Simulation summary

Q: What does r²SCAN give for interstitial Ru in alpha-Al2O3 (space group R-3c) (net spin 0 μB at charge +2 and 1 μB at charge +1)?
A: The ΔQ (+2/+1) is 1.61 amu^½ Å and the maximum displacement of any atom between the q = +2 and q = +1 geometries is 0.19 Å.

Q: What does scalar-relativistic MP2 give for a pair of neutral Mg and Hf atoms in vacuum (lowest electronic state found, relative to the separate atoms) (remark: not checked against measurements)?
A: The two-body interaction energy at 0.25 Å separation is 8229.4 eV, the two-body interaction energy at 0.3 Å separation is 5231.4 eV, the two-body interaction energy at 0.35 Å separation is 3468.0 eV, the two-body interaction energy at 0.4 Å separation is 2399.0 eV, the two-body interaction energy at 0.45 Å separation is 1712.3 eV and the two-body interaction energy at 0.5 Å separation is 1243.9 eV.

Task: estimate the LAK + Boltzmann transport result for hcp Ru(11-20) with one surface Ru vacancy per cell (80 Å² surface cell) (remark: the same calculation in r2SCAN missed its lab check).
Answer: 1 - p (0 for a specular surface) 0.823, resistivity increase due to surface scattering times film thickness, per surface, for thick films, averaged over the direction of current flow 6.32 μΩ cm nm, Δρ·d per surface, thick-film limit, I ∥ [0001] 3.57 μΩ cm nm, Δρ·d per surface, thick-film limit, I ∥ [1-100] 9.07 μΩ cm nm, per-defect diffuse scattering cross section 14.2 Å² and surface-defect resistivity increase times thickness, referred to the clean surface, per 1 nm⁻² of defects 1.09 μΩ cm nm

Task: estimate the r2SCAN + T-matrix and Boltzmann transport result for an As atom occupying an Al lattice site in wurtzite AlN (charge +2, no free-carrier scattering, 1e20 defects/cm³) (remark: this method missed its lab check on dopants that give free carriers; the defect's scattering is probably a little low).
Answer: average inverse relaxation time for phonon-defect scattering at 2 THz 0.46 ns⁻¹, average inverse relaxation time for phonon-defect scattering at 3 THz 2.8 ns⁻¹, average inverse relaxation time for phonon-defect scattering at 4 THz 11 ns⁻¹, average inverse relaxation time for phonon-defect scattering at 6 THz 99 ns⁻¹, average inverse relaxation time for phonon-defect scattering at 8 THz 83 ns⁻¹ and average inverse relaxation time for phonon-defect scattering at 12 THz 81 ns⁻¹

Task: estimate the RPBE result for Al di-vacancy in Al (space group Fm-3m) (remark: the same calculation in r2SCAN missed its lab check on diffusion in compounds, but not in pure metals).
Answer: migration barrier 0.34 eV, activation energy for diffusion, including defect formation and migration 1.62 eV and migration barrier Em (reference: lowest metastable intermediate on the minimum-energy path) 0.26 eV

Q: What does HSE06-D3//r2SCAN+rVV10 give for Si(OEt)4 adsorbed on hydroxylated hexagonal La2O3(0001), with 10.0 OH per nm² (coverage 0.83 per nm², intact) (remark: not checked against measurements; one of several forms of this termination; the surface is metastable, as it has a lower form)?
A: The adsorbate binding energy Eb (more negative = stronger binding) is -1.84 eV.

Task: estimate the a collision-limit estimate on ωB97M-V//PBE0-D3(BJ) result for the gas-phase reaction Ag(hfac) → Ag + hfac (hfac: hexafluoroacetylacetonato) (remark: not checked against measurements).
Answer: log10 of the upper limit to the high-pressure-limit rate constant (s⁻¹) at 200 °C -15.3, log10 of the upper limit to the high-pressure-limit rate constant (s⁻¹) at 300 °C -9.6 and log10 of the upper limit to the high-pressure-limit rate constant (s⁻¹) at 400 °C -5.6

Q: What does PBE0-D3(BJ)//ωB97X-D3(BJ) give for the gas-phase ion-pair formation e⁻ + AlH2(NMe3) → AlH(NMe3)⁺ + H⁻ + e⁻ (remark: not checked against measurements)?
A: The 0 K thermochemical threshold energy is 8.07 eV.

Q: What does HSE give for an O vacancy in a TiN(001)/monoclinic ZrO2(010)/TiN(001) stack (9.9 Å from the electrode's outer plane at interface 2, in the monoclinic ZrO2, at a site bonded to 3 Zr, 9.2×10¹³ per cm²) (remark: one site in one model)?
A: The charge state q(EF = EF,electrode) is 0.00 e, the electron transfer to the electrode from the defect (QTAIM/Bader), number of electrons is 0.00 and the shortest distance across the vacancy, Zr-Zr is 3.38 Å.

Task: estimate the optB88-vdW//rev-vdW-DF2 result for SiF2 adsorbed on Mo(110) with an O precoverage of 10.7 nm⁻² (1.12 nm² cell) (remark: the same calculation in rev-vdW-DF2 missed its lab check on clean surfaces; the layer rearranges into a higher form than its reference, and a lower one may exist; the layer has a lower arrangement that the search missed).
Answer: adsorption energy ΔE_ads (exothermic negative) -1.64 eV and adsorption energy relative to that on the clean surface (positive = destabilized) 0.71 eV

Task: estimate the HSE result for a Mn atom occupying a Hf lattice site in ordered Hf0.5Zr0.5O2 (space group Pc) (net spin 3 μB at charge 0 and 4 μB at charge -1) (remark: such barriers missed their lab check, and real ones can be far lower).
Answer: Marcus barrier height for electron trapping at the defect with charge 0 0.98 eV

Task: estimate the binary-encounter-Bethe (BEB) theory on Hartree-Fock orbitals with an ωB97M-V threshold result for gaseous IrO2F (name: fluorodioxoiridium) (remark: not checked against measurements; its ionization threshold is unsure; Hartree-Fock's electronic state may differ from DFT's).
Answer: Maxwellian EII rate coefficient at kT_e = 2 eV 6.1e-17 m³/s, Maxwellian EII rate coefficient at kT_e = 3 eV 6.6e-16 m³/s, Maxwellian EII rate coefficient at kT_e = 5 eV 5.7e-15 m³/s and Maxwellian EII rate coefficient at kT_e = 10 eV 3.8e-14 m³/s

Q: What does rev-vdW-DF2 give for O in place of one Si atom 4.2 Å below the Ru/Si-terminated CsCl-type RuSi(110) surface (O relaxes off the site)?
A: The O height above the topmost atoms of the clean surface is -3.07 Å, the O off-centering distance is 1.64 Å, the distance between O and the closest Si atom is 1.72 Å, the distance between O and the closest Ru atom is 2.14 Å, the Bader charge of the oxygen atom is -1.26 e and the max. host atom displacement is 0.40 Å.

Task: estimate the r2SCAN+rVV10//rev-vdW-DF2 result for the reaction AlI3(g) + 1/4 [CuCl]4(g) → Cu(s) + AlClI2(g) + 1/2 I2(g) (remark: this method missed its lab check, putting depositions too far uphill).
Answer: electronic energy change of the reaction, ΔE -0.26 eV, reaction Gibbs energy at 200 °C with all gaseous species at partial pressures of 1 bar -0.38 eV, reaction Gibbs energy at 300 °C with all gaseous species at partial pressures of 1 bar -0.41 eV and reaction Gibbs energy at 400 °C with all gaseous species at partial pressures of 1 bar -0.43 eV

Q: What does r²SCAN give for substitutional Y in c-Si (in its lowest form at each charge)?
A: The lowest principal value of the defect elastic dipole, q = -1, Fermi energy at the valence-band maximum (expansion positive) is 4.4 eV, the median eigenvalue of Pij for q = -1 and EF = Ev (positive = lattice expansion) is 6.2 eV and the maximum principal elastic dipole, charge -1, EF − E_VBM = 0 (positive for expansion) is 6.2 eV.

Q: What does HSE06 ΔSCF on r2SCAN geometries give for an O atom (neighbours Ga at 1.82 Å (which has 4 O), Zn at 1.96 Å (5 O), Ga at 2.01 Å (5 O), Zn at 2.28 Å (4 O); 3.37 Å from the defect) at interstitial H (charge -1; as H on metal; nearest metals In at 1.8 Å, Zn at 2.2 Å, Zn at 2.9 Å, Zn at 2.9 Å and Ga at 3.1 Å) in amorphous indium gallium zinc oxide with an atomic ratio of In:Ga:Zn = 1:3:2 (remark: not checked against measurements; a learned potential made the glass; usually not the lowest form at this charge; includes a lasting rearrangement of the glass; without the cell's charged background, about 0.2 eV higher per unit of positive charge)?
A: The O 1s binding energy relative to the average for oxygen in the defect-free film is 0.33 eV.

Task: estimate the r2SCAN+rVV10 result for (cyclopentadienyl)tris(dimethylamido)hafnium adsorbed on a full inhibitor layer of 2,2,6,6-tetramethyl-3,5-heptanedione (enol) (bound by Hthd + NH2* → C11H19O2* + NH3; 1.7 per nm²) on amorphous Si3N4 with 4.3 NH2 and 4.3 NH per 100 Å² of surface (1.16 nm² cell) (remark: one patch of a glass that a learned potential made; the slab has a lower form).
Answer: shortest H···H distance between the molecule and an inhibitor 2.06 Å, vertical distance of the precursor's Hf above the undisturbed layer's highest heavy atom 2.6 Å and total Bader charge of the adsorbed molecule 0.01 e

Q: What does optB88-vdW//rev-vdW-DF2 give for the reaction Pt(CH3)(cod)* → Pt(cod)* + CH3* on Si-terminated PtSi(011) (axes b < a < c) (cod: 1,5-cyclooctadiene) (remark: this method puts whole depositions too far uphill)?
A: The energy of reaction with all species adsorbed separately is -1.31 eV.

Q: What does DD-r2SCAN give for an O self-interstitial in monoclinic HfO2 (net spin 0 μB at charge +2 and 1 μB at charge +1)?
A: The (+2/+1) thermodynamic transition level above the valence band edge is 1.19 eV and the (+2/+1) thermodynamic transition level below the conduction band edge is 5.39 eV.

Q: What does r2SCAN on r2SCAN+rVV10 geometries give for the reaction Si-O + HBr → Si-Br + H-O of one molecule with one Si-O bond in a-SiO2 (at one 1.62 Å bond picked as typical, with the attacked Si bonded to 4 O, and the leaving O to 2 Si at an angle of 128° to the bond) (remark: barely checked against measurements; a learned potential made the glass; probably about 0.2 eV too low, to judge by coupled cluster on molecules)?
A: The reaction barrier measured from the free molecule and the empty glass is 1.94 eV and the barrier height from the molecule's lowest-energy configuration adjacent to the bond is 0.96 eV.

Q: What does optB88-vdW//rev-vdW-DF2 give for SiH2* → SiH* + H* on the Si/Ti-terminated C54-TiSi2(131) surface (lattice parameters a < b < c) (remark: the same calculation in rev-vdW-DF2 missed its lab check)?
A: The activation energy from the adsorbed reactant is 0.34 eV.

Task: estimate the r2SCAN+rVV10 result for a free-standing (100) slab of nonpolar orthorhombic (Pbcn) ZrO2 with 6 cation layers (indexed on a 5.0 × 5.6 × 5.2 Å cell, bare) (remark: not checked against measurements; the Pbcn crystal isn't quite a minimum; it may have no barrier to the lower form; only metastable; the k-mesh can miss a band edge).
Answer: electron affinity from the bulk band edge for the surface with the higher vacuum level 3.11 eV and electron affinity (EA) based on the bulk conduction band edge, on the side where the vacuum level is lower 3.09 eV

Task: estimate the r2SCAN+rVV10 result for OH-terminated a-InGaZnO4 with 3.4 HCl/nm² adsorbed (rearranged structure) (1.16 nm² cell) (remark: a rebuilt layer, which a real surface needn't reach; one patch of a glass that a learned potential made).
Answer: VBM of the upper half of the slab vs. vacuum -7.60 eV and conduction band minimum of the slab's upper half relative to vacuum -5.37 eV

Task: estimate the r2SCAN-D4//ωB97X-D3(BJ) result for the gas-phase dissociation SnCl2(OH)2 → SnCl2(OH) + OH (remark: not checked against measurements).
Answer: energy required to break the bond at T = 0 K 3.47 eV

Q: What does rev-vdW-DF2 on r2SCAN+rVV10 geometries give for one HCl molecule on free-standing nanoporous graphene (one C6 ring removed, 6 pore-edge C atoms replaced by N) (remark: r2SCAN+rVV10 missed its lab check on the few such cases measured; partly strain, at r2SCAN+rVV10's lattice constant)?
A: The ETS − E_sheet − E_gas for permeation is 0.67 eV and the Ea for membrane permeation (from the physisorbed state) is 1.15 eV.

Task: estimate the ωB97M-V//ωB97X-D3(BJ) result for gaseous CoOF2 (name: difluorooxocobalt) (remark: not checked against measurements; the double hybrid and the other functionals disagree).
Answer: vertical ionization potential 12.53 eV

Q: What does RPBE give for the (107)[010] STGB in C11b MoSi2 (remark: not checked against measurements)?
A: The grain boundary energy is 1.923 J/m2.

Q: What does HSE06 on r2SCAN geometries give for an In atom (bonded to 6 O; 3.07 Å from the defect) at interstitial H (charge -1; as H on metal; nearest metals Zn at 1.6 Å, Zn at 1.7 Å, In at 2.9 Å, In at 3.1 Å and Zn at 3.3 Å) in amorphous In-Ga-Zn oxide (In:Ga:Zn = 2:1:3) (remark: such values missed their lab check, which had only other elements; a learned potential made the glass; usually not the lowest form at this charge)?
A: The ¹¹⁵In quadrupole coupling C_Q (eQV_zz/h) is -89 MHz.

Task: estimate the a collision-limit estimate on PBE0-D3(BJ) result for the gas-phase reaction Ca(mmp)2 → Ca(mmp) + mmp (mmp: 1-methoxy-2-methyl-2-propoxo) (remark: not checked against measurements).
Answer: log10 of the upper limit to the high-pressure-limit rate constant (s⁻¹) at 200 °C -27.7, log10 of the upper limit to the high-pressure-limit rate constant (s⁻¹) at 300 °C -19.2 and log10 of the upper limit to the high-pressure-limit rate constant (s⁻¹) at 400 °C -13.3

Q: What does r2SCAN+rVV10 give for one Ne atom in a-C:H with 36 at.% H (modeled as C96H54) (at one cell's lowest site, centred 2.38 Å from the nearest atom of the undisturbed glass, closest contact Ne to H 2.43 Å, at rest) (remark: the glass is a bond-switching model)?
A: The neon partial charge from Bader analysis is -0.03 e, the maximum atomic displacement of the glass is 0.07 Å and the strain energy of the glass network is 0.01 eV.

Task: estimate the GGA-PBEsol result for pseudomorphic Pt on Ta(110) (remark: the same calculation in r2SCAN+rVV10 missed its lab check on wetting).
Answer: incremental formation energy per atom of layer 1 vs. unstrained bulk metal (negative values indicate wetting) -1.21 eV, incremental formation energy per atom of layer 2 vs. unstrained bulk metal 0.40 eV, incremental formation energy per atom of layer 3 vs. unstrained bulk metal 0.23 eV, difference in surface energy between the 1 ML-covered and clean substrate, film atoms referenced to the bulk metal -2.54 J/m2 and energy change per atom on swapping the first monolayer with the substrate's outermost layer 0.61 eV

Q: What does rev-vdW-DF2 give for acetylacetonate release Rh(C2H4)2(acac)* → Rh(C2H4)2* + acac* on rhodium (211) (acac: acetylacetonate) (remark: this method puts whole depositions too far uphill; a pose with a barely broken bond is lower)?
A: The energy of reaction with all species adsorbed separately is -1.41 eV.